First-principles data

* SrCu2SiSSe3 (space group P1): HSE06 ΔE_f -0.93 eV per atom
* Ga2NaLiS4 (space group I-4): r2SCAN ΔE_f -1.16 eV per atom
* CdK2Br2Cl2 (space group C2/m): LDA ΔE_f -1.73 eV per atom
* In4GaAs5 (space group Imm2): r2SCAN ΔE_f -0.40 eV per atom
* CsNbS2 (space group P-6m2): PBEsol ΔE_f -1.19 eV per atom
* HfZnN2 (space group R-3m): PBEsol ΔE_f -1.03 eV per atom
* TiSn2Se6 (space group C2/m): vdW-DF-cx ΔE_f -0.58 eV per atom
* BiZr2NaTe2 (space group R-3m): MACE-MPA-0 (machine-learned potential) ΔE_f -0.71 eV per atom